Relaxed structures from a DFT study of N2H4 adsorbed on Ru(0001) precovered with 1.3 dmbd per nm²

They can include metastable forms and reference structures, such as a clean host or a free molecule. Learned potentials proposed many of the starting structures, and made any amorphous part.

A slab (C12H24N2Ru100), relaxed in rev-vdW-DF2 with the first 50 atoms held:
138
Lattice="13.5531 0 0 -6.7765 11.7373 0 0 0 25" pbc="T T F"
Ru 0 1.565 6
Ru 2.711 1.565 6
Ru 5.421 1.565 6
Ru 8.132 1.565 6
Ru 10.842 1.565 6
Ru -1.355 3.912 6
Ru 1.355 3.912 6
Ru 4.066 3.912 6
Ru 6.777 3.912 6
Ru 9.487 3.912 6
Ru -2.711 6.26 6
Ru 0 6.26 6
Ru 2.711 6.26 6
Ru 5.421 6.26 6
Ru 8.132 6.26 6
Ru -4.066 8.607 6
Ru -1.355 8.607 6
Ru 1.355 8.607 6
Ru 4.066 8.607 6
Ru 6.776 8.607 6
Ru -5.421 10.955 6
Ru -2.711 10.955 6
Ru 0 10.955 6
Ru 2.711 10.955 6
Ru 5.421 10.955 6
Ru 1.355 0.782 8.138
Ru 4.066 0.782 8.138
Ru 6.777 0.782 8.138
Ru 9.487 0.782 8.138
Ru 12.198 0.782 8.138
Ru 0 3.13 8.138
Ru 2.711 3.13 8.138
Ru 5.421 3.13 8.138
Ru 8.132 3.13 8.138
Ru 10.843 3.13 8.138
Ru -1.355 5.477 8.138
Ru 1.355 5.477 8.138
Ru 4.066 5.477 8.138
Ru 6.777 5.477 8.138
Ru 9.487 5.477 8.138
Ru -2.711 7.825 8.138
Ru 0 7.825 8.138
Ru 2.711 7.825 8.138
Ru 5.421 7.825 8.138
Ru 8.132 7.825 8.138
Ru -4.066 10.172 8.138
Ru -1.355 10.172 8.138
Ru 1.355 10.172 8.138
Ru 4.066 10.172 8.138
Ru 6.777 10.172 8.138
Ru -1.362 3.916 10.235
Ru 2.713 10.959 10.235
Ru -0.001 1.563 10.269
Ru 2.713 1.562 10.265
Ru 5.42 1.562 10.281
Ru 8.122 1.559 10.28
Ru 10.847 1.566 10.269
Ru 1.35 3.92 10.272
Ru 4.067 3.919 10.28
Ru 6.78 3.914 10.266
Ru 9.481 3.917 10.287
Ru -2.703 6.252 10.282
Ru -0.006 6.261 10.278
Ru 2.709 6.258 10.279
Ru 5.417 6.263 10.277
Ru 8.122 6.263 10.251
Ru -4.073 8.607 10.268
Ru -1.35 8.614 10.275
Ru 1.351 8.613 10.282
Ru 4.063 8.613 10.273
Ru 6.772 8.608 10.282
Ru -5.423 10.962 10.261
Ru -2.706 10.96 10.277
Ru -0.002 10.951 10.277
Ru 5.416 10.95 10.286
Ru 1.348 0.842 12.31
Ru 4.037 0.812 12.323
Ru 9.514 0.793 12.329
Ru 12.225 0.773 12.319
Ru 0.025 3.122 12.35
Ru 2.71 3.132 12.334
Ru 8.118 3.14 12.329
Ru 10.832 3.103 12.34
Ru 5.399 3.154 12.332
Ru 1.381 5.497 12.337
Ru 4.071 5.486 12.344
Ru 6.751 5.462 12.335
Ru 0.009 7.82 12.333
Ru 2.709 7.795 12.335
Ru 5.407 7.807 12.337
Ru 8.098 7.781 12.322
Ru -2.71 7.853 12.347
Ru -1.372 10.153 12.328
Ru -1.334 5.465 12.448
Ru 4.065 10.148 12.355
Ru -4.093 10.195 12.371
Ru 1.343 10.172 12.429
Ru 6.783 10.182 12.371
Ru 6.729 0.816 12.477
Ru 9.494 5.492 12.453
C -1.531 3.997 14.101
C -3.839 6.916 14.147
C 2.492 11.089 14.105
H 11.175 3.216 14.225
H 9.497 0.469 14.258
H -2.993 7.691 14.266
C -1.939 5.335 14.516
C 10.123 5.564 14.515
N 7.383 10.107 14.488
N -4.715 10.331 14.492
H 3.341 10.523 14.545
C 7.058 1.34 14.588
H -0.619 3.571 14.573
H 8.8 7.306 14.639
C 1.167 10.661 14.551
C 0.071 11.659 14.607
H -4.562 11.334 14.682
H 8.054 1.754 14.781
H 7.198 9.142 14.794
H -1.594 10.232 14.769
H 6.251 1.957 14.993
H 4.762 0.204 15.096
H 6.911 10.77 15.119
H -4.262 9.771 15.23
C -1.23 11.179 15.222
H 1.942 8.789 15.3
H 8.224 5.008 15.407
H -0.045 5.866 15.431
H 0.179 8.899 15.375
H 9.458 3.733 15.488
C 9.3 4.821 15.548
H -1.277 7.141 15.527
C 1.106 9.477 15.492
C -1.121 6.052 15.568
H -1.091 10.989 16.304
H 1.166 9.817 16.545
H 9.581 5.145 16.57
H -1.41 5.708 16.581

A slab (C12H24N2Ru100), relaxed in rev-vdW-DF2 with the first 50 atoms held:
138
Lattice="13.5531 0 0 -6.7765 11.7373 0 0 0 25" pbc="T T F"
Ru 0 1.565 6
Ru 2.711 1.565 6
Ru 5.421 1.565 6
Ru 8.132 1.565 6
Ru 10.842 1.565 6
Ru -1.355 3.912 6
Ru 1.355 3.912 6
Ru 4.066 3.912 6
Ru 6.777 3.912 6
Ru 9.487 3.912 6
Ru -2.711 6.26 6
Ru 0 6.26 6
Ru 2.711 6.26 6
Ru 5.421 6.26 6
Ru 8.132 6.26 6
Ru -4.066 8.607 6
Ru -1.355 8.607 6
Ru 1.355 8.607 6
Ru 4.066 8.607 6
Ru 6.776 8.607 6
Ru -5.421 10.955 6
Ru -2.711 10.955 6
Ru 0 10.955 6
Ru 2.711 10.955 6
Ru 5.421 10.955 6
Ru 1.355 0.782 8.138
Ru 4.066 0.782 8.138
Ru 6.777 0.782 8.138
Ru 9.487 0.782 8.138
Ru 12.198 0.782 8.138
Ru 0 3.13 8.138
Ru 2.711 3.13 8.138
Ru 5.421 3.13 8.138
Ru 8.132 3.13 8.138
Ru 10.843 3.13 8.138
Ru -1.355 5.477 8.138
Ru 1.355 5.477 8.138
Ru 4.066 5.477 8.138
Ru 6.777 5.477 8.138
Ru 9.487 5.477 8.138
Ru -2.711 7.825 8.138
Ru 0 7.825 8.138
Ru 2.711 7.825 8.138
Ru 5.421 7.825 8.138
Ru 8.132 7.825 8.138
Ru -4.066 10.172 8.138
Ru -1.355 10.172 8.138
Ru 1.355 10.172 8.138
Ru 4.066 10.172 8.138
Ru 6.777 10.172 8.138
Ru 2.704 1.567 10.25
Ru 0 10.953 10.235
Ru 0.004 1.564 10.276
Ru 5.432 1.559 10.28
Ru 8.125 1.563 10.271
Ru 10.852 1.568 10.272
Ru -1.357 3.91 10.259
Ru 1.352 3.912 10.281
Ru 4.062 3.918 10.276
Ru 6.783 3.916 10.279
Ru 9.491 3.918 10.277
Ru -2.717 6.274 10.274
Ru 0.002 6.262 10.272
Ru 2.715 6.268 10.267
Ru 5.431 6.266 10.257
Ru 8.127 6.268 10.274
Ru -4.064 8.608 10.279
Ru -1.362 8.595 10.269
Ru 1.358 8.611 10.285
Ru 4.08 8.601 10.277
Ru 6.772 8.605 10.268
Ru -5.411 10.974 10.279
Ru -2.709 10.962 10.294
Ru 2.707 10.951 10.284
Ru 5.414 10.964 10.27
Ru 1.35 0.807 12.335
Ru 9.528 0.799 12.338
Ru 12.196 0.771 12.335
Ru 8.163 3.144 12.332
Ru 10.788 3.115 12.314
Ru 2.703 3.156 12.339
Ru 5.407 3.173 12.345
Ru 6.791 5.445 12.331
Ru 1.415 5.511 12.315
Ru 4.039 5.5 12.319
Ru 9.489 5.458 12.327
Ru -2.671 7.817 12.332
Ru 0.011 7.8 12.334
Ru 2.693 7.831 12.332
Ru -4.064 10.193 12.349
Ru 4.042 10.198 12.327
Ru 6.798 10.231 12.339
Ru 6.805 0.766 12.434
Ru -0.008 3.137 12.379
Ru -1.359 5.473 12.378
Ru 5.399 7.827 12.44
Ru 8.131 7.847 12.414
Ru -1.362 10.134 12.353
Ru 1.387 10.162 12.355
Ru 4.079 0.803 12.458
C 7.983 9.322 14.127
C -0.166 11.038 14.092
C 4.333 2.246 14.151
H -1.021 10.265 14.233
H 5.188 3.016 14.255
H 7.105 10.024 14.318
C 6.224 0.649 14.501
C 4.737 0.896 14.519
N -0.445 3.61 14.482
N -0.951 4.993 14.48
H -4.665 9.808 14.549
C 6.427 7.389 14.628
C 7.79 7.932 14.551
C 5.248 8.194 14.604
H 0.747 10.607 14.56
H 3.44 2.666 14.65
H -1.23 2.987 14.726
H 6.944 5.241 14.684
H -0.172 5.616 14.742
H 5.313 9.266 14.814
H 4.34 7.731 14.999
H -1.727 5.099 15.148
H 5.248 5.637 15.105
H 0.312 3.502 15.171
C 6.286 5.988 15.182
H -3.709 7.758 15.181
H 8.944 6.231 15.283
H 2.849 0.363 15.444
H 8.136 1.131 15.398
H 6.965 2.463 15.45
C 8.863 7.32 15.426
C 7.071 1.369 15.53
H -2.697 10.816 15.522
C 3.925 0.167 15.571
H 6.578 5.984 16.251
H 8.65 7.515 16.496
H 4.222 0.503 16.584
H 6.768 1.072 16.554

A slab (C12H24N2Ru100), relaxed in rev-vdW-DF2 with the first 50 atoms held:
138
Lattice="13.5531 0 0 -6.7765 11.7373 0 0 0 25" pbc="T T F"
Ru 0 1.565 6
Ru 2.711 1.565 6
Ru 5.421 1.565 6
Ru 8.132 1.565 6
Ru 10.842 1.565 6
Ru -1.355 3.912 6
Ru 1.355 3.912 6
Ru 4.066 3.912 6
Ru 6.777 3.912 6
Ru 9.487 3.912 6
Ru -2.711 6.26 6
Ru 0 6.26 6
Ru 2.711 6.26 6
Ru 5.421 6.26 6
Ru 8.132 6.26 6
Ru -4.066 8.607 6
Ru -1.355 8.607 6
Ru 1.355 8.607 6
Ru 4.066 8.607 6
Ru 6.776 8.607 6
Ru -5.421 10.955 6
Ru -2.711 10.955 6
Ru 0 10.955 6
Ru 2.711 10.955 6
Ru 5.421 10.955 6
Ru 1.355 0.782 8.138
Ru 4.066 0.782 8.138
Ru 6.777 0.782 8.138
Ru 9.487 0.782 8.138
Ru 12.198 0.782 8.138
Ru 0 3.13 8.138
Ru 2.711 3.13 8.138
Ru 5.421 3.13 8.138
Ru 8.132 3.13 8.138
Ru 10.843 3.13 8.138
Ru -1.355 5.477 8.138
Ru 1.355 5.477 8.138
Ru 4.066 5.477 8.138
Ru 6.777 5.477 8.138
Ru 9.487 5.477 8.138
Ru -2.711 7.825 8.138
Ru 0 7.825 8.138
Ru 2.711 7.825 8.138
Ru 5.421 7.825 8.138
Ru 8.132 7.825 8.138
Ru -4.066 10.172 8.138
Ru -1.355 10.172 8.138
Ru 1.355 10.172 8.138
Ru 4.066 10.172 8.138
Ru 6.777 10.172 8.138
Ru 8.13 1.561 10.235
Ru -0.005 1.571 10.272
Ru 2.72 1.579 10.273
Ru 5.421 1.571 10.293
Ru 10.84 1.564 10.287
Ru -1.354 3.915 10.276
Ru 1.351 3.918 10.262
Ru 4.061 3.915 10.252
Ru 6.785 3.903 10.281
Ru 9.484 3.914 10.261
Ru -2.708 6.261 10.283
Ru 0.001 6.261 10.274
Ru 2.708 6.262 10.285
Ru 5.416 6.267 10.273
Ru 8.143 6.26 10.282
Ru -4.069 8.617 10.274
Ru -1.362 8.612 10.264
Ru 1.36 8.606 10.277
Ru 4.069 8.612 10.266
Ru 6.779 8.611 10.256
Ru -0.004 10.944 10.274
Ru 5.433 10.944 10.276
Ru -5.428 10.951 10.269
Ru -2.712 10.956 10.272
Ru 2.713 10.957 10.281
Ru 1.378 0.839 12.338
Ru 4.065 0.8 12.348
Ru 12.171 0.801 12.326
Ru 0.01 3.117 12.328
Ru 10.858 3.125 12.327
Ru 2.689 3.166 12.334
Ru 1.376 5.478 12.329
Ru 4.043 5.502 12.341
Ru 6.771 5.515 12.344
Ru 9.493 5.489 12.325
Ru -2.703 7.822 12.33
Ru 0.004 7.848 12.328
Ru 2.72 7.83 12.341
Ru 5.388 7.846 12.319
Ru 8.14 7.795 12.327
Ru -1.317 10.146 12.333
Ru 1.359 10.129 12.335
Ru 4.045 10.176 12.331
Ru 6.765 0.747 12.351
Ru 9.52 0.781 12.357
Ru 8.164 3.115 12.448
Ru -1.348 5.478 12.4
Ru -4.065 10.191 12.411
Ru 6.749 10.172 12.443
Ru 5.431 3.153 12.454
C 7.947 1.64 14.097
C 5.666 4.585 14.148
C -4.207 11.664 14.122
H 7.087 0.868 14.228
H 1.695 0.633 14.313
H 6.52 5.356 14.251
H 3.477 0.41 14.544
C 7.559 2.987 14.509
C 6.073 3.238 14.522
H 8.85 1.202 14.575
H 4.769 5.003 14.641
N -1.325 5.47 14.584
C 7.78 9.742 14.629
C -4.408 10.278 14.551
C 6.604 10.554 14.605
H 8.28 7.591 14.683
H 6.676 11.625 14.814
H -1.07 3.525 14.921
H -2.299 5.504 14.906
H -0.888 6.346 14.896
H 0.297 4.389 14.99
H 5.696 10.096 15.006
H 6.589 8 15.113
C 7.63 8.343 15.184
H -2.352 10.088 15.186
N -0.678 4.391 15.333
H -3.262 8.573 15.287
H 4.179 2.71 15.438
C -3.338 9.662 15.426
H 5.407 1.419 15.518
H 9.457 3.432 15.451
H 8.309 4.794 15.463
C 5.253 2.508 15.567
C 8.395 3.699 15.554
H 7.927 8.336 16.251
H -3.552 9.858 16.495
H 5.546 2.841 16.581
H 8.064 3.416 16.572

A slab (C12H24N2Ru100), relaxed in rev-vdW-DF2 with the first 50 atoms held:
138
Lattice="13.5531 0 0 -6.7765 11.7373 0 0 0 25" pbc="T T F"
Ru 0 1.565 6
Ru 2.711 1.565 6
Ru 5.421 1.565 6
Ru 8.132 1.565 6
Ru 10.842 1.565 6
Ru -1.355 3.912 6
Ru 1.355 3.912 6
Ru 4.066 3.912 6
Ru 6.777 3.912 6
Ru 9.487 3.912 6
Ru -2.711 6.26 6
Ru 0 6.26 6
Ru 2.711 6.26 6
Ru 5.421 6.26 6
Ru 8.132 6.26 6
Ru -4.066 8.607 6
Ru -1.355 8.607 6
Ru 1.355 8.607 6
Ru 4.066 8.607 6
Ru 6.776 8.607 6
Ru -5.421 10.955 6
Ru -2.711 10.955 6
Ru 0 10.955 6
Ru 2.711 10.955 6
Ru 5.421 10.955 6
Ru 1.355 0.782 8.138
Ru 4.066 0.782 8.138
Ru 6.777 0.782 8.138
Ru 9.487 0.782 8.138
Ru 12.198 0.782 8.138
Ru 0 3.13 8.138
Ru 2.711 3.13 8.138
Ru 5.421 3.13 8.138
Ru 8.132 3.13 8.138
Ru 10.843 3.13 8.138
Ru -1.355 5.477 8.138
Ru 1.355 5.477 8.138
Ru 4.066 5.477 8.138
Ru 6.777 5.477 8.138
Ru 9.487 5.477 8.138
Ru -2.711 7.825 8.138
Ru 0 7.825 8.138
Ru 2.711 7.825 8.138
Ru 5.421 7.825 8.138
Ru 8.132 7.825 8.138
Ru -4.066 10.172 8.138
Ru -1.355 10.172 8.138
Ru 1.355 10.172 8.138
Ru 4.066 10.172 8.138
Ru 6.777 10.172 8.138
Ru -0.002 1.559 10.271
Ru 2.71 1.563 10.281
Ru 5.424 1.566 10.273
Ru 8.134 1.569 10.262
Ru 10.851 1.561 10.273
Ru -1.351 3.912 10.27
Ru 1.358 3.905 10.276
Ru 4.06 3.911 10.276
Ru 6.773 3.905 10.278
Ru 9.471 3.901 10.287
Ru -2.713 6.265 10.264
Ru -0.005 6.255 10.258
Ru 2.708 6.259 10.268
Ru 5.416 6.254 10.275
Ru 8.13 6.261 10.261
Ru -4.072 8.601 10.269
Ru -1.355 8.609 10.285
Ru 1.353 8.602 10.28
Ru 4.062 8.606 10.265
Ru 6.781 8.614 10.267
Ru 2.719 10.948 10.287
Ru -5.419 10.951 10.263
Ru -2.7 10.957 10.283
Ru 0.001 10.957 10.276
Ru 5.442 10.951 10.276
Ru 9.531 0.737 12.344
Ru 1.364 0.812 12.33
Ru 4.043 0.782 12.326
Ru 12.193 0.805 12.335
Ru -0.01 3.104 12.338
Ru 2.711 3.11 12.337
Ru 10.878 3.144 12.332
Ru 5.375 3.158 12.336
Ru -1.405 5.453 12.309
Ru 4.047 5.458 12.331
Ru 6.756 5.475 12.337
Ru 9.535 5.472 12.324
Ru -2.7 7.813 12.331
Ru 5.385 7.78 12.345
Ru 2.755 7.857 12.317
Ru -4.023 10.189 12.331
Ru -1.384 10.15 12.331
Ru 4.08 10.158 12.323
Ru 6.775 0.772 12.415
Ru 8.15 3.142 12.412
Ru 1.351 5.479 12.37
Ru 0 7.8 12.386
Ru 8.133 7.816 12.414
Ru 1.388 10.152 12.365
Ru 6.771 10.198 12.436
C 8.158 0.07 14.117
C 6.776 7.197 14.127
H 5.736 7.608 14.334
H 9.172 0.519 14.357
N 1.121 6.021 14.477
H 6.808 6.169 14.549
N 0.213 7.184 14.49
C 7.893 8.052 14.546
H 1.397 10.758 14.505
C 6.993 0.846 14.566
C 8.342 3.007 14.588
C 7.692 9.504 14.625
C 6.41 10.134 14.605
C 7.1 2.29 14.672
H -0.726 6.846 14.747
H -3.74 10.128 14.651
H 9.272 2.477 14.817
H 4.95 2.766 14.819
H 2.053 6.34 14.779
H 5.512 9.547 14.822
H 8.321 4.014 15.018
H 6.369 11.152 15.003
H 0.778 5.283 15.106
H -0.893 10.805 15.074
H -4.918 11.395 15.108
H 6.055 4.114 15.2
H 9.078 6.359 15.175
H 0.534 7.882 15.174
C -4.709 10.319 15.168
H 4.94 0.554 15.254
C 5.925 3.027 15.274
H -3.614 7.9 15.287
C 5.944 0.124 15.384
C 8.955 7.425 15.423
H -4.537 10.054 16.23
H 5.852 2.765 16.348
H 6.198 0.16 16.462
H 8.676 7.506 16.492
